Simulation summary

With rev-vdW-DF2, we obtain for SnVMoS$_{6}$ (#156) (under an applied pressure of 2 GPa) a magnetization M of 0.1 μB/atom. Calculations on Fe$_{3}$Al$_{2}$Ga (#164) with HSE06 hybrid DFT yield a magnetization M of 1.1 μB/atom. Calculations on Mn$_{13}$CoIr$_{2}$ (#123) with DFT (PBEsol) (remark: doubtful) yield a magnetization M of 0.2 μB/atom. With DFT (PBEsol), we obtain for MnS (manganese sulfide) (#136) (under an applied pressure of 2.5 GPa) a magnetization M of 0.0 μB/atom. With sX-LDA, we obtain for NaMoIn$_{2}$F$_{6}$ (#225) a magnetization M of 0.3 μB/atom. With DFT (PBEsol), we obtain for Cr$_{5}$Ir (#123) a magnetization M of 0.0 μB/atom. With r2SCAN meta-GGA, we obtain for Fe$_{2}$Co$_{3}$PtNi$_{2}$ (#65) a magnetization M of 1.7 μB/atom. Calculations on MnRh5Au2 (I4/mmm) with r2SCAN meta-GGA (remark: not the ground state) yield a magnetization M of 0.4 μB/atom. With HSE06+D3(BJ), we obtain for C$_{12}$H$_{24}$MnN$_{6}$O$_{2}$S$_{4}$ (#14) (under an applied pressure of 4 GPa) a magnetization M of 0.1 μB/atom. With HSE06 hybrid DFT, we obtain for Mn2GeCl6 (C2/m) (on the lattice of Mn2GeBr6) a magnetization M of 1.1 μB/atom. With rev-vdW-DF2, we obtain for Ba$_{2}$AgNiSb$_{2}$ (#187) a magnetization M of 0.0 μB/atom. With rVV10, we obtain for Ca2CrO3Br (P4/nmm) (remark: not the ground state) a magnetization M of 0.4 μB/atom.